Simulation summary

We ran PBEsol on HSE06 geometries on the S_{Si}–V_{Si} center in c-Si (charge -1, spin 1/2, about Cs symmetry, nucleus: Si with 3 Si at 2.36 to 2.43 Å, with the most spin, mean of 2 alike) (remark: not a gapped ground state in this method; sensitive to the k-mesh; rough, as it's sensitive to the k-mesh; the isotropic part lacks core polarization) and found that its isotropic ²⁹Si hyperfine coupling a is -201 MHz and its axial ²⁹Si hyperfine coupling b (A∥ = a + 2b) is -7.24 MHz.
When the P_{Si}–V_{Si} center in 4H-SiC (4H polytype, charge -1, spin 1, on the hexagonal site of Si and the quasi-cubic site of Si, about Cs symmetry, nucleus: Si with 4 C at 1.83 to 1.90 Å, 1.83 Å from the atom with the most spin, mean of 2 alike) is calculated with PBEsol on HSE06 geometries (remark: the isotropic part lacks core polarization), the isotropic ²⁹Si hyperfine coupling a is 10.9 MHz and the axial ²⁹Si hyperfine coupling b (A∥ = a + 2b) is 0.11 MHz.
We ran HSE06 hybrid DFT on the point defect Ge_{N} in beta-Si₃N₄ (charge 0, spin 1/2, on the N site with 3 Si at a mean 1.73 Å, about C3h symmetry, nucleus: Si with 4 N at 1.71 to 1.74 Å, 3.98 Å from the atom with the most spin, mean of 6 alike) (remark: this charge is never the stable one; the isotropic part lacks core polarization) and found that its isotropic ²⁹Si hyperfine coupling a is -2.38 MHz and its axial ²⁹Si hyperfine coupling b (A∥ = a + 2b) is -0.21 MHz.